First-principles data

PET-MAD-S 1.6 (machine-learned potential) run on HfZr2Ta2N5 (hafnium zirconium tantalum nitride) [R-3m] finished: volume per atom = 11 Å^3/atom